compound  symmetry  method  calculated band gap [eV]
ordered SnS1.2Te0.8  P3m1  rev-vdW-DF2  0.0
C10H12Br2CuN4O2  P-1  HSE06+D3(BJ)  2.6